Simulation summary

PET-OMAD-S (machine-learned potential) predicts that trigonal ordered HgZnSbBr₀.₅Cl₀.₅ (P3m1) has a formation energy of -0.21 eV/atom.

DFT-PBE predicts that Mg2GeSiN4 (Pc) (remark: doubtful: it includes the strain energy of another functional's geometry) has a formation energy of -0.84 eV/atom.

revPBE predicts that monoclinic RhCuAl₂ (P2/m) (remark: doubtful: it includes the strain energy of another functional's geometry) has a formation energy of -0.43 eV/atom.

rev-vdW-DF2 gives rhombohedral TaC (R3m) a formation energy of 0.05 eV/atom. Experimentally, TaC (cubic face-centered, Fm-3m) has a formation enthalpy of -34 kcal/mol.

DFT-r2SCAN gives orthorhombic ordered Ge₀.₂₅Si₀.₇₅O₂ (Fmm2) a formation energy of -2.69 eV/atom.

MACE-MPA-0 (machine-learned potential) gives MAX-phase Cr₂CGe a formation energy of -0.12 eV/atom.

DFT-PBEsol gives ScTaO4 (P-4m2) a formation energy of -3.17 eV/atom.

PBE+U gives SrYV3O7 (Cmm2) a formation energy of -2.80 eV/atom.

rev-vdW-DF2 gives monoclinic ordered Sn₀.₅Ge₀.₅S₀.₂₅Se₀.₂₅Te₀.₅ (Pm) a formation energy of -0.26 eV/atom.

PET-MAD-S 1.6 (machine-learned potential) gives Pb4As (I4/mmm) a formation energy of 0.06 eV/atom.

SevenNet-l3i5 (machine-learned potential) gives tetragonal BaAl₂ZrO₆ (I4̄2m) a formation energy of -2.86 eV/atom.

DFT (LDA) predicts that In2AsSb (P3m1) (remark: doubtful: it includes the strain energy of another functional's geometry) has a formation energy of -0.08 eV/atom.

rev-vdW-DF2 gives trigonal NbSi₇C₄Ge₄ (P3m1) a formation energy of 0.16 eV/atom.

DFT-PBEsol gives monoclinic Ga₃Al₃As₂Sb₄ (Cm) a formation energy of -0.19 eV/atom.

DFT-PBEsol gives monoclinic CsGeI₃ (P2₁/m) a formation energy of -1.18 eV/atom.

PET-OMAD-S (machine-learned potential) predicts that orthorhombic PdAuCu₂Sn₂ (Cmcm) has a formation energy of -0.20 eV/atom.

PBE+U gives orthorhombic GdNiAl₃ (Pnma) a formation energy of -0.58 eV/atom.

AM05 gives monoclinic TaNb₂P₃ (P2/m) (remark: doubtful: it includes the strain energy of another functional's geometry) a formation energy of -0.62 eV/atom.

DFT-PBE gives trigonal LaBiS₃ (P3m1) a formation energy of -1.20 eV/atom.

DFT-PBE predicts that tetragonal ordered Al₀.₅Sc₀.₅N (P4/mmm) has a formation energy of -1.41 eV/atom.

DFT-PBE gives GaAlO3 (R32) (remark: doubtful: it includes the strain energy of another functional's geometry) a formation energy of -2.35 eV/atom.

r2SCAN+rVV10 predicts that ThNi2 (P6/mmm) has a formation energy of -0.36 eV/atom.

PBE+D3(BJ) gives trigonal Mo₂SbTe₃ (P3m1) a formation energy of 0.16 eV/atom.

DFT-r2SCAN predicts that BaSrHfZrO6 (F-43m) has a formation energy of -3.60 eV/atom.